Simulation summary

formula, symmetry, theory, remark, energy of mixing from YBiS and YPS in the P4/nmm structure [meV/atom]
Y₄Bi₃PS₄, I4̄2m, LDA, doubtful: it includes the strain energy of another functional's geometry, 14.54